Calculated properties

crystal & case & functional & remark & result \\
\hline
a free-standing (-111) film of 6 cation layers cut from monoclinic (P21/c) Hf0.5Zr0.5O2 & Hf and Zr in alternate planes, bare, doped with 1 Si for Hf per 44 Å² cell, dopants in the outermost cation layer & r²SCAN+rVV10 & not checked against measurements & solution energy with α-cristobalite consumed and monoclinic HfO$_{2}$ released 0.950 eV per Si; E$_{vac}$ offset change vs. undoped film (dopant-side face − far face) 0.72 eV \\
freestanding ZrO$_{2}$ membrane with (101) faces and 6 cation layers, derived from the tetragonal P42/nmc polymorph & indexed on a 3.6 × 3.6 × 5.2 Å cell, bare, doped with 1 Si for Zr per 45 Å² cell, dopants in the second cation layer & one-shot HSE06 on r²SCAN+rVV10 orbitals and geometries & not checked against measurements & solution energy with α-cristobalite consumed and monoclinic ZrO$_{2}$ released 0.862 eV per Si \\
freestanding HfO$_{2}$ membrane with (101) faces and 6 cation layers, derived from the tetragonal P42/nmc polymorph & indexed on a 3.6 × 3.6 × 5.2 Å cell, 1×2 cell, bare, doped with 1 Si for Hf per 89 Å² cell, dopants in the second cation layer & r²SCAN+rVV10 & not checked against measurements & solution energy with α-cristobalite consumed and monoclinic HfO$_{2}$ released 0.533 eV per Si; E$_{vac}$ offset change vs. undoped film (dopant-side face − far face) -0.01 eV \\